Calculated properties

Calculations on a Si vacancy with added H near the interface of SiO2 on the polar faces of 4H-SiC (4H-SiC(0001) Si-face/SiO2, interface no. 1, 3.2 Å on the semiconductor side) with HISS (remark: one site in one model; the defect moves or rebonds away from this site; not checked against measurements) yield an E_bind of H (isolated-atom reference, positive = stable against loss of the atom), same charge +2 with and without the atom of 2.37 eV, an E_bind of H (isolated-atom reference, positive = stable against loss of the atom), same charge +1 with and without the atom of 3.50 eV and an energy released on binding a free H atom with the Fermi level in the middle of the 4H-SiC band gap of 3.99 eV.

Calculations on a cobalt substitutional on indium (Co(In)) in zinc blende indium(III) phosphide [F-43m, #216] (using elemental reference phases for the atomic chemical potentials) with r2SCAN+rVV10 with HSE06 band edges (remark: not checked against measurements) yield a defect formation energy E^f for a mid-gap Fermi level of 1.36 eV and a ground-state defect charge for EF − EV = Eg/2 of -1 e.

With harmonic transition-state theory on RPBE//rev-vdW-DF2, we obtain for the surface reaction SiI3N(C(CH3)(NCH(CH3)2))(CH(CH3)2)(ads) → iPr-amd(ads) + SiI3(ads) on CoSi2(111) with Si termination (iPr-amd: N,N'-diisopropylacetamidinate) (remark: a lower, chelated state may have been missed; the reactant is unbound in this method, so this means little) a log10 k_fwd (s⁻¹) at 200 °C of -8.6, a log10 k_fwd (s⁻¹) at 300 °C of -4.9 and a log10 k_fwd (s⁻¹) at 400 °C of -2.4.

Calculations on the reaction OH(surface) + HF(g) → F(surface) + H2O(g) on (0001) face of α-quartz SiO2 with 9.7 geminal silanols per nm², after 0.7 OH per nm² were substituted by F (in-plane supercell area: 1.44 nm2) with rev-vdW-DF2//r2SCAN+rVV10 (remark: not checked against measurements) yield a mean ΔE_rxn from zero up to this coverage of -0.07 eV.

Calculations on a molybdenum substitutional on zinc (Mo(Zn)) in B4 zinc(II) oxide with r²SCAN yield a Bader charge on Mo for defect charge state q = +4 of 2.73 e, a Bader charge on Mo for defect charge state q = +3 of 2.51 e and a Bader charge on Mo for defect charge state q = +2 of 2.15 e.

With PBE0-D3(BJ)//ωB97X-D3(BJ), we obtain for the gas-phase dissociative electron attachment e⁻ + GeH2Et2 → GeHEt2⁻ + H (remark: not checked against measurements) a minimum energy thermochemically required for the reaction at 0 K of 2.23 eV.

With r2SCAN + transition-state theory with r2SCAN vibrations, we obtain for orthorhombic Al1 Hf1 [Cmcm, #63] (ideal stoichiometry) (remark: this method missed its lab check on diffusion in compounds; a lower path may exist) an Arrhenius activation energy of the c-axis mass-transport diffusion coefficient of Hf (not the tracer coefficient) at 300 °C of 4.32 eV, a log10 of the mass-transport (non-tracer) diffusion coefficient of Hf along the c axis in cm²/s at 100 °C of -59.4, a log10 of the mass-transport (non-tracer) diffusion coefficient of Hf along the c axis in cm²/s at 300 °C of -39.1, a log10 of the mass-transport (non-tracer) diffusion coefficient of Hf along the c axis in cm²/s at 400 °C of -33.5, a D0,c(Hf), net-transport diffusivity, not tracer of 0.07 cm²/s and an activation volume for net-transport (non-tracer) diffusion of Hf along the c axis of 0.69 atomic volumes.

Calculations on Ce-doped orthorhombic Pbcn HfO2 with 6.25% of cation sites doped (film constrained in plane to the (001) net of the polar phase, biaxially strained by -2%, own lowest-energy orientation, alloy modeled by one Hf30Ce2O64 SQS) with r2SCAN+rVV10 (remark: not checked against measurements) yield a ΔE relative to the polar Pca2_1 film of 30.8 meV per formula unit.

With PBEsol on r2SCAN geometries, we obtain for the model's 3 Ta atoms bonded to seven O in the amorphous Ta2O5 in a stack of TiN(001)/a-Ta2O5/TiN(001) stack with 5.2 extra O atoms per nm² (remark: atoms' shifts narrowly missed their lab check; one small model of the interface; the shift's zero is unsure by a few tenths of an eV) an average initial-state Ta 4f binding energy minus the mean value in the amorphous Ta2O5 layer 3–5.5 Å from the metal of 0.48 eV, a Ta 4f ΔBE (initial state, min) vs. the a-Ta2O5 average at 3–5.5 Å from the metal of 0.42 eV and a highest Ta 4f binding energy shift without final-state screening, with zero at the mean line in amorphous Ta2O5 at a distance of 3 to 5.5 Å from the metal of 0.52 eV.

With scalar-relativistic Hartree-Fock, we obtain for the isolated neutral Ca–Os diatomic system (lowest electronic state found, head-on collision, vs. center-of-mass energy) (remark: not checked against measurements) a closest-approach distance at 300 eV of 0.849 Å, a closest-approach distance at 1000 eV of 0.620 Å and a closest-approach distance at 3000 eV of 0.4399 Å.

Calculations on the gas-phase reaction Al(CH3CH(CH2)CH3)2(Me-amd) → Al(CH3CH(CH2)CH3)(Me-amd)(CH3) + CH3CHCH2 (Me-amd: N,N'-dimethylacetamidinate) with optB88-vdW//PBE0-D3(BJ) (remark: the same calculation in ωB97M-V missed its lab check on main-group barriers) yield a ΔH‡ at 298 K for one step of 195.6 kJ/mol.

With r2SCAN+rVV10, we obtain for the reaction Sc-O + H2O → Sc-OH + H-O of one molecule with one Sc-O bond in amorphous Sc2O3 (at one 2.31 Å bond picked as typical, with the attacked Sc bonded to 7 O, and the leaving O to 4 Sc at angles of 90°, 100° and 132° to the bond, with the molecule beside it, before it reacts) (remark: a learned potential made the glass; other bonds change too) a net Bader charge of the scandium atom under attack of 2.10 e, a QTAIM charge of the leaving O atom of -1.41 e, a Bader effective charge of the O atom originating from the molecule of -1.37 e and an AIM charge on the hydrogen atom being transferred of 0.64 e.

With r2SCAN+rVV10, we obtain for tetragonal (P4mm) BaTiO3(001) sandwiched between short-circuited Pt(001) electrodes (17 cation planes thick, ending in TiO2, at -3% biaxial strain, fcc Pt strained to fit the film, abrupt single-domain model, at the interface that the polarization points toward) (remark: not checked against measurements) a density of atomic contacts across the interface between film-side O and electrode-side Pt of 13.5 per nm², a shortest distance from a film oxygen atom to an electrode platinum atom of 2.27 Å, a mean contact distance between the film's oxygen and the electrode's platinum atoms of 2.27 Å, a density of atomic contacts across the interface between film-side Ti and electrode-side Pt of 27.0 per nm², a shortest distance from a film titanium atom to an electrode platinum atom of 2.78 Å and a mean contact distance between the film's titanium and the electrode's platinum atoms of 2.78 Å.

With r2SCAN on r2SCAN+rVV10 geometries, we obtain for an Al atom (in C4H10Al; bonded to 2 C, and to Ge of the surface) of reacted AlEt3 (split into C4H10Al (on Ge) and C2H5 (on Si)) on Si0.5Ge0.5(100)-(2×1), with one H on each dimer atom (coverage 0.82 per nm²) (remark: one random arrangement of the alloy; other products may be lower) a ground-state q_Bader(Al) of 2.14 e, a q_Bader(Al) with the core hole (hole charge included) of 1.60 e and an adsorbate's uptake of Bader electrons in response to core ionisation (overstates the charge transfer) of 0.89.

Calculations on interstitial Li in monoclinic HfO2 [P21/c] (charge +1, no free-carrier scattering, 1e20 defects/cm³, averaged over directions) with r2SCAN + T-matrix and Boltzmann transport (remark: this method missed its lab check on dopants that give free carriers; the defect's scattering is probably a little low; the host's anharmonic force constants fit less well than usual) yield a lattice thermal conductivity reduction at 300 K of 8.5 % and a 1/κ_defective − 1/κ_pristine at 300 K of 7.1 m K/kW.

With r2SCAN molecular dynamics, we obtain for the recoil ejection of Cl from the surface of Cl/W(110) at a coverage of 7.1 atoms/nm² (4.3 eV Cl recoil perpendicular to and away from the surface, outermost site, 3 Cl–W surface bonds, cell area 0.85 nm², 0 K, one run) (remark: the fragment may still share charge with the slab where its flight was stopped) a displacement of Cl along the outward surface normal after 10.65 fs of 0.50 Å, a displacement of Cl along the outward surface normal after 23.43 fs of 1.03 Å, a displacement of Cl along the outward surface normal after 38.42 fs of 1.57 Å, a displacement of Cl along the outward surface normal after 53.03 fs of 2.01 Å, a displacement of Cl along the outward surface normal after 73.34 fs of 2.54 Å and a displacement of Cl along the outward surface normal after 96.33 fs of 3.07 Å.